Simulation summary

[HSE06+D3(BJ)] AsS₂ [C2/m]: volume per atom = 19.2 Å^3/atom